{"formula": "F-covered AlN(0001) (3 F per 4 topmost Al)", "case": "surface Al atom (bonded to F and 3 N; 1.7 Å below the adsorbate-free surface's top heavy atom; one of 3 alike) beside intact adsorbed aniline, coverage = 1.00/nm2", "xc": "r2SCAN ΔSCF on r2SCAN+rVV10 geometries", "remark": "its lab check passed, but had no case like this; the slab has an unscreened polarization field; the slab's own field lowers the top's lines by roughly 0.55 eV against the substrate's; a bond of the surface opens", "Al 2p3/2 core-level shift with respect to the substrate line [eV]": -0.33, "Al 2p3/2 CLS in the initial-state approximation, relative to the substrate peak [eV]": -0.74}